First-principles data

Sn diffusing interstitially in sinoite (disilicon dinitride oxide) (path: the lowest for long-range travel along one line, charge +2) was studied in DFT (PBEsol) (remark: not checked against measurements), where its E_m equals 0.92 eV, its volume of migration, defined as +∂E_m/∂p equals 1.8 Å³, its biaxial strain sensitivity of the activation energy for migration, (001) plane, tension positive equals -25 meV/% and its strain sensitivity of the diffusion (migration) barrier, ∂E_m/∂ε, uniaxial stress along [100], tension positive equals 21 meV/%.